Crystal & Symmetry & Case & Method & off-site displacement of O relative to the nearest Cu site of the defect-free lattice [angstrom] \\
\hline
Cu$_{3}$Al & No. 59 & O at a vacancy of Cu near Cu on Al's site, cell chosen so that a < b & r²SCAN & 1.58 \\